Simulation summary

Si–O bond-breaking reaction of the HF2⁻ anion with the aluminum silicate cluster SiF3-OAl(OH)2(H2O) in water, explicit solvation by 3 further H2O, 1 mol dm⁻³ etchant, by an associative mechanism; ωB97M-V/C-PCM//B3LYP-D4 (remark: this method missed its lab check; another path, with a much lower barrier, may be taken instead; the metal has fewer neighbors than in many solids, so may react far more easily than its film; the metal may hold too few waters; forms with a further bridge, which can be much lower, were left out); Gibbs energy of activation at 25 °C taken as the largest increase from the reactants or any preceding minimum 45.7 kJ/mol; log10 of the pseudo-first-order Eyring rate constant per bond in s⁻¹ at 25 °C and 1 mol/L etchant 4.8
TiSi2 (Cmcm), vacancy-mediated Sb diffusion, replacing silicon, paired with a silicon vacancy, axes a < c < b, rich limits from the pure elements or spontaneous vacancy formation, competing compounds not considered; optB86b-vdW on r2SCAN geometries (remark: the same calculation in r2SCAN missed its lab check; diffusion in real samples may be far faster); activation energy of diffusion with equilibrium vacancies, Ti-rich 0.33 eV; activation energy of diffusion with equilibrium vacancies, Si-rich 1.18 eV